F-terminated monoclinic HfO2(001) (7.6 bridging F/nm²), surface Hf atom (bonded to 4 O and 2 F, and to N of the adsorbate; 1.0 Å below the adsorbate-free surface's top heavy atom) beside intact adsorbed N2H4, surface concentration Γ = 0.95 nm⁻²
functional: r²SCAN on r²SCAN+rVV10 geometries
remark: one of several forms of this termination; the surface is metastable, as it has a lower form
atoms-in-molecules (AIM) charge on Hf in the ground state: 2.64 e
Hf Bader charge (core-hole state, incl. hole charge): 2.81 e